Calculated properties

Compound & Space group & Functional & Result \\
\hline
Al2I2La3 & #12 & r²SCAN+rVV10 & ΔHf -1.02 eV atom⁻¹ \\
NbPd9Au2 & P4/mmm & r2SCAN & ΔHf -0.23 eV atom⁻¹ \\
Al4AuRu3 & #47 & r2SCAN & ΔHf -0.72 eV atom⁻¹ \\
CsRbGeSeS2 & C2/m & r²SCAN + SOC & magnitude of the valence-band spin splitting 0.00 meV; k-linear spin-splitting coefficient of the valence band 0.00 eV Å; conduction-band spin splitting Δc 0.00 meV; spin-splitting coefficient αCB 0.00 eV Å \\